Calculations on Cd4SSe2Te (space group P4/mmm) with DFT-PBEsol yield a density of states within about 0.2 eV of the Fermi level of 0.209 states/eV per atom, a shear modulus (Hill average) of 29.97 GPa, a Young's modulus (Hill average) of 78.34 GPa, an elastic constant C11 of 105.6 GPa, an elastic constant C12 of 57.56 GPa and an elastic constant C13 of 41.17 GPa.
With GAM, we obtain for BaCd₂Pd (space group Cmcm) (remark: doubtful: the k-mesh, or the interpolation on it, may be too coarse) a density of states within about 0.2 eV of the Fermi level of 0.527 states/eV per atom.
With r²SCAN+SOC, we obtain for Co₄PtNi (space group P6̄m2) a density of states within about 0.2 eV of the Fermi level of 0.593 states/eV per atom, a largest spin moment on one atom of 1.952 μB and a largest orbital moment on one atom, in size of 0.077 μB.
Calculations on La2Pd4GaAl3 (space group P-4m2) (-3.6% uniaxial strain along [001], other dimensions held) with DFT-HSE06 yield a density of states within about 0.2 eV of the Fermi level of 0.439 states/eV per atom and a uniaxial stress, positive in tension of -5.955 GPa.
Calculations on ZrNiAs (space group Cmcm) with SCAN+rVV10 yield a density of states within about 0.2 eV of the Fermi level of 0.662 states/eV per atom.
With BEEF-vdW, we obtain for Pd₃Au₂Ga₂ (space group C2/m) a density of states within about 0.2 eV of the Fermi level of 0.395 states/eV per atom.
Calculations on BaZnCd₆ (space group P4/mmm) (-1% biaxial strain in the (110) plane) with DFT-r2SCAN yield a density of states within about 0.2 eV of the Fermi level of 0.458 states/eV per atom, an energy relative to the unstrained cell of 0.830 meV/atom and a mean in-plane stress, positive in tension of -0.595 GPa.
Calculations on Pd₄Si (space group P4/nmm) (+3.6% shear strain between [100] and [001]) with MS1 yield a density of states within about 0.2 eV of the Fermi level of 0.390 states/eV per atom.
With DFT-PBEsol, we obtain for Ba₂Au₄Zn₃Ga (space group P4̄m2) a density of states within about 0.2 eV of the Fermi level of 0.453 states/eV per atom.
With DFT-HSE06, we obtain for Y₂Pt₃PdAl₂ (space group P3m1) (-1.5% uniaxial strain along [0001]) a density of states within about 0.2 eV of the Fermi level of 0.451 states/eV per atom.
Calculations on Ag (space group R3̄m) with DFT-PBEsol yield a density of states within about 0.2 eV of the Fermi level of 0.271 states/eV per atom and a mean Fermi velocity of 13.35 10⁵ m/s.
With r²SCAN+D3(BJ), we obtain for 1T-PtSe2 (space group P-3m1) a density of states within about 0.2 eV of the Fermi level of 0.154 states/eV per atom and a mean Fermi velocity of 3.426 10⁵ m/s.
Calculations on MoAu3 (space group R-3m) with DFT-HSE06 (remark: doubtful) yield a density of states within about 0.2 eV of the Fermi level of 0.559 states/eV per atom.
With DFT-PBEsol, we obtain for Zr6VSb2 (space group P-62m) a density of states within about 0.2 eV of the Fermi level of 0.771 states/eV per atom, a shear modulus (Hill average) of 51.31 GPa, a Young's modulus (Hill average) of 134.2 GPa, an elastic constant C11 of 182.7 GPa, an elastic constant C12 of 106.2 GPa and an elastic constant C13 of 82.49 GPa.
Calculations on GaAl₄NAs₄ (space group Imm2) with DFT (LDA) yield a density of states within about 0.2 eV of the Fermi level of 0.017 states/eV per atom.
With DFT-PBEsol, we obtain for bcc Mo (-1.2% uniaxial strain along [001]) a density of states within about 0.2 eV of the Fermi level of 0.617 states/eV per atom, a mean Fermi velocity of 8.082 10⁵ m/s, an energy relative to the unstrained cell of 3.446 meV/atom and a uniaxial stress, positive in tension of -5.436 GPa.
With DFT (LDA), we obtain for ZrTi₂VC₄ (space group C2/m) (-3.6% biaxial strain in the (001) plane) (remark: doubtful: the average over energy may be far from the value at the Fermi level itself, and can even change the other way) a density of states within about 0.2 eV of the Fermi level of 0.280 states/eV per atom.
With DFT-PBEsol, we obtain for Pt5Cd (space group Cmmm) a density of states within about 0.2 eV of the Fermi level of 0.950 states/eV per atom.
Calculations on CuSe (space group I4/m) with vdW-DF-cx yield a density of states within about 0.2 eV of the Fermi level of 0.362 states/eV per atom.
Calculations on Ti₂WAl₂ (space group C2/m) (at 5 GPa) with DFT-HSE06 yield a density of states within about 0.2 eV of the Fermi level of 0.462 states/eV per atom.
Calculations on PtNb₂Se₆ (space group C2/m) (at 1 GPa) with rev-vdW-DF2 yield a density of states within about 0.2 eV of the Fermi level of 0.213 states/eV per atom.
With r²SCAN+rVV10, we obtain for Co₃GeTe₄ (space group I4̄2m) a density of states within about 0.2 eV of the Fermi level of 0.538 states/eV per atom, a spin polarisation near the Fermi level of -87.90 % and a largest spin moment on one atom of 2.152 μB.
Calculations on WGeO₄ (space group P4/mmm) (at 12 GPa) with LAK yield a density of states within about 0.2 eV of the Fermi level of 0.540 states/eV per atom.
Calculations on TiMnCo₆ (space group P4/mmm) (+1.5% biaxial strain in the (001) plane) with DFT (LDA) yield a density of states within about 0.2 eV of the Fermi level of 1.232 states/eV per atom, a largest spin moment on one atom of 1.397 μB and a spin polarisation near the Fermi level of 23.55 %.